| crystal | space group | case | method | remark | result |
|---|---|---|---|---|---|
| cubic indium(III) phosphide | F-43m | P vacancy (V_P), charge +3, atom: P with 4 In at 2.49 to 2.61 Å, 4.2 Å from the defect | PBEsol ΔSCF on r2SCAN geometries | such values missed their lab check, which had only other elements; one k-point can split like atoms by about 0.3 eV | P 2p core-level shift relative to the perfect crystal 0.76 eV |
| 4H-carborundum | P6_3mc | P–C defect pair (P_C–C_i), 4H polytype, charge -1, on the C site with 4 Si at 1.88 to 1.90 Å, atom: P with 4 Si at 2.12 to 2.16 Å, part of the defect | r2SCAN ΔSCF | such values missed their lab check, which had only other elements | ΔEB(P 2p) relative to P_Si (q = +1) -4.12 eV; P 2p BE shift due to initial-state effects, relative to the P-on-Si defect at q = +1 -4.00 eV; final-state screening term in ΔEB(P 2p) relative to P_Si(q = +1) -0.12 eV |
| diamond-cubic germanium | - | P–P defect pair (P_Ge–P_Ge), at the measured lattice, charge 0, atom: P with 3 Ge at 2.33 to 2.35 Å and 1 P at 2.91 Å, part of the defect | r2SCAN ΔSCF | such values missed their lab check, which had only other elements; one k-point can split like atoms by about 0.3 eV | ΔEB(P 2p) relative to P_Ge (q = +1) -1.36 eV; P 2p BE shift due to initial-state effects, relative to the P-on-Ge defect at q = +1 -1.36 eV; final-state screening term in ΔEB(P 2p) relative to P_Ge(q = +1) 0.00 eV |
| sinoite (disilicon dinitride oxide) | - | P–H defect pair (P_Si–H_i), charge 0, atom: P with 1 H at 1.42 Å, 1 O at 1.61 Å and 3 N at 1.69 to 1.89 Å, part of the defect | r2SCAN ΔSCF | such values missed their lab check, which had only other elements | ΔEB(P 2p) relative to P_Si (q = +1) -1.81 eV; P 2p BE shift due to initial-state effects, relative to the P-on-Si defect at q = +1 -1.62 eV; final-state screening term in ΔEB(P 2p) relative to P_Si(q = +1) -0.19 eV |
| beta-trisilicon tetranitride | - | P on the N site (P_N), charge 0, on the N site with 3 Si at 1.73 to 1.74 Å, atom: P with 3 Si at 2.09 to 2.10 Å, part of the defect | PBEsol ΔSCF on r2SCAN geometries | such values missed their lab check, which had only other elements | ΔEB(P 2p) relative to P_Si (q = +1) -5.91 eV |
| wurtzite gallium(III) nitride | - | F–P defect pair (F_N–P_N), charge 0, atom: P with 4 Ga at 2.22 to 2.28 Å, part of the defect | PBEsol ΔSCF on r2SCAN geometries | such values missed their lab check, which had only other elements | ΔEB(P 2p) relative to P_Ga (q = +2) -5.67 eV |
| α-quartz SiO2 | P3221 | Mg on Si's site next to P on Si's site, charge -1, atom: P with 4 O at 1.47 to 1.56 Å, part of the defect | HSE06 ΔSCF on r2SCAN geometries | such values missed their lab check, which had only other elements | ΔEB(P 2p) relative to P_Si (q = +1) -2.54 eV |
| alpha-aluminium oxide | R-3c | P on the Al site (P_Al), charge -2, atom: P with 3 O at 1.93 to 1.94 Å and 1 Al at 2.51 Å, part of the defect | HSE06 ΔSCF on r2SCAN geometries | such values missed their lab check, which had only other elements | ΔEB(P 2p) relative to P_Al (q = +2) -7.38 eV |